First-principles data

At the r²SCAN+rVV10 level, Bi adatom on freestanding monolayer 1T-PtSe$_{2}$ (remark: depends on the cell's size; not checked against measurements) shows a binding energy of the free neutral atom to the sheet (positive if bound) of 0.97 eV.

At the r²SCAN+rVV10 level, the Ti adatom adsorbed above the outer S atomic plane of free-standing monolayer Janus 2H-MoSSe (remark: not checked against measurements) shows a binding energy of the free neutral atom to the sheet (positive if bound) of 3.19 eV.

At the r²SCAN+rVV10 level, S adatom on freestanding monolayer 1T-ZrS$_{2}$ (remark: not checked against measurements) shows a binding energy of the free neutral atom to the sheet (positive if bound) of 2.35 eV.

At the rev-vdW-DF2 level, the Ti adatom adsorbed above the outer Se atomic plane of free-standing monolayer Janus 2H-WSSe (remark: the same atoms are lower as another defect; not checked against measurements) shows a binding energy of the free neutral atom to the sheet (positive if bound) of 1.70 eV.

According to HSE, intralayer interstitial Ti in free-standing monolayer HfS$_{2}$ (1T phase) (remark: depends on the cell's size; the same atoms are lower as another defect; not checked against measurements) has a binding energy of the free neutral atom to the sheet (positive if bound) of 2.46 eV.

At the HSE level, isolated indium adatom on an unsupported 2H-MoSe$_{2}$ monolayer (remark: not checked against measurements) shows a binding energy of the free neutral atom to the sheet (positive if bound) of 0.95 eV.

At the HSE level, Bi adatom on freestanding monolayer 1T-HfSe$_{2}$ (remark: not checked against measurements) shows a binding energy of the free neutral atom to the sheet (positive if bound) of 0.14 eV.

According to r²SCAN+rVV10, isolated hafnium adatom on an unsupported 2H-MoS$_{2}$ monolayer (remark: the same atoms are lower as another defect; not checked against measurements) has a binding energy of the free neutral atom to the sheet (positive if bound) of 3.06 eV.

According to rev-vdW-DF2, an adatom of Au on free-standing monolayer PdSe2 (pentagonal) (remark: depends on the cell's size; not checked against measurements) has a binding energy of the free neutral atom to the sheet (positive if bound) of 1.73 eV.

At the rev-vdW-DF2 level, an adatom of Sn on free-standing puckered monolayer SnSe (remark: not checked against measurements) shows a binding energy of the free neutral atom to the sheet (positive if bound) of 1.75 eV.

According to rev-vdW-DF2, isolated sulfur adatom on an unsupported 2H-WS$_{2}$ monolayer (remark: not checked against measurements) has a binding energy of the free neutral atom to the sheet (positive if bound) of 1.96 eV.

At the rev-vdW-DF2 level, a single S atom adsorbed on a suspended h-BN monolayer (remark: not checked against measurements) shows a binding energy of the free neutral atom to the sheet (positive if bound) of 0.96 eV.

According to rev-vdW-DF2, interstitial Fe inside the layer in free-standing monolayer 1T-SnS2 (remark: the same atoms are lower as another defect; not checked against measurements) has a binding energy of the free neutral atom to the sheet (positive if bound) of 3.74 eV.

At the rev-vdW-DF2 level, an adatom of Au on free-standing monolayer 2H-WSe2 (remark: its spin or shape changed in this method; not checked against measurements) shows a binding energy of the free neutral atom to the sheet (positive if bound) of 0.87 eV.

At the r²SCAN+rVV10 level, an isolated O adatom on a free-standing β-As monolayer (remark: depends on the cell's size; not checked against measurements) shows a binding energy of the free neutral atom to the sheet (positive if bound) of 4.02 eV.

According to rev-vdW-DF2, isolated hydrogen adatom on an unsupported 2H-MoTe$_{2}$ monolayer (remark: the same atoms are lower as another defect; not checked against measurements) has a binding energy of the free neutral atom to the sheet (positive if bound) of 0.84 eV.